Calculated properties

| Crystal | Space group | Case | Theory | Remark | ΔEf [eV] |
|---|---|---|---|---|---|
| CdZn3STe3 | Pm | neutral Te vacancy (site 6 of 6), 32-atom cell, from the pure elements | r2SCAN+D3(BJ) | - | 3.6 |
| NpSi3 | P4/mmm | neutral Si vacancy (site 2 of 2), 32-atom cell, Np-rich | MS-B86bl | doubtful: it includes the strain energy of another functional's geometry | 1.6 |
| orthorhombic In8P5As2Sb | Amm2 | neutral Sb on the In site (site 2 of 4), 32-atom cell, from the pure elements | r²SCAN | doubtful | 2.0 |
| hexagonal MgCu5 | P6/mmm | neutral missing Cu atom (8-fold site), 36-atom cell, Cu-rich | PET-OMAD-S (machine-learned potential) | - | 1.0 |
| hexagonal Pd6Ag2Ge | P-62m | neutral Ag on the Pd site (13-fold site), 27-atom cell, from the pure elements | HSE06 | doubtful: it includes the strain energy of another functional's geometry | 0.1 |
| trigonal Ir2Al3 | P-3m1 | neutral missing Ir atom, 45-atom cell, Al-rich | SCAN+rVV10 | doubtful: it includes the strain energy of another functional's geometry | -0.4 |
| CuCoNiS4 | Imma | neutral Co-on-Ni antisite, 28-atom cell, from the pure elements | PBEsol | - | -0.4 |
| monoclinic In3AlSb4 | C2 | neutral missing Al atom, 48-atom cell, from the pure elements | LDA | doubtful: it includes the strain energy of another functional's geometry | 2.5 |